Calculated properties

Compound  Space group  System  Theory  Result  measured
La6In2CO  Fm-3m  Zn substituting for In, 1 in 8  r²SCAN  DOS near EF (about ±0.4 eV) 0.561 states/eV per atom  -
Hf2RhAl3  R-3m, no. 166  neutral Al vacancy, 24-site supercell  r²SCAN  mean outward displacement of first-shell atoms from the defect site -0.075 Å; displacement d_max of the most displaced host atom 0.114 Å  -
Sr4Zn3F14  P-62m, no. 189  -  r²SCAN  a 6.763 Å; cell length c 7.115 Å  -
Sr3SSe2  P-3m1  -  PBEsol  electron band mass 0.38 m₀  -
TiMo3Ga2C2  P3m1, no. 156  -  PBEsol  heat of formation -0.4 eV atom⁻¹  -
ZrTeHI  R3m, no. 160  -  r²SCAN  orientationally averaged effective hole mass (harmonic average) 0.668 m₀  -
Ti3Ta2Al2C3  R3m, no. 160  neutral Ti vacancy (site 2 of 3), 40-atom supercell, referenced to the pure elements  PBEsol  defect formation enthalpy ΔHf 5.1 eV  -
L12 YPd3(111) surface  Pm-3m, no. 221  11.7 Å thick film  HSE06  calculated energy gap 0.0 eV  bulk YPd3 (Pm-3m): band gap 0 eV (a metal, no gap)